DFT results

* ZrPtCuAl (F-43m), neutral Cu vacancy, 32-atom host supercell: DFT (PBEsol) density of states within about 0.4 eV of the Fermi energy 0.441 states/eV per atom
* Ir₃PtNi₄Si₈ (Pm), neutral Ni vacancy (site 2 of 4), 32-atom host supercell: DFT (PBEsol) density of states within about 0.4 eV of the Fermi energy 0.273 states/eV per atom
* CaMgZn₂Al₂ (P-3m1), Hg-on-Zn substitution, 1/12 substitution: r2SCAN+SOC density of states within about 0.4 eV of the Fermi energy 0.344 states/eV per atom
* BaGa₃Al₄ (P4/mmm), neutral interstitial H atom, 32-atom host supercell: HSE06 hybrid DFT density of states within about 0.4 eV of the Fermi energy 0.199 states/eV per atom
* Ti₂Ni₂Al (P4/mbm), Cu-on-Ni substitution, 1/12 substitution: HSE12s density of states within about 0.4 eV of the Fermi energy 0.457 states/eV per atom
* TiTe (P4/nmm): DFT-LDA density of states within about 0.4 eV of the Fermi energy 0.842 states/eV per atom
* Ba2CuO3 (Immm), N substituting for O (next to 1 Cu), 6.67% N: HISS density of states within about 0.4 eV of the Fermi energy 0.035 states/eV per atom
* WMo₅C₃ (Cm): r2SCAN meta-GGA density of states within about 0.4 eV of the Fermi energy 0.506 states/eV per atom